Simulation summary

* lead zirconate titanate 50/50 in R3m, N interstitial (N(i)): HSE06 hybrid DFT (remark: the guest may have taken a host atom's site) distance from the N atom to its nearest neighbour, Ti (charge -3) 1.84 Å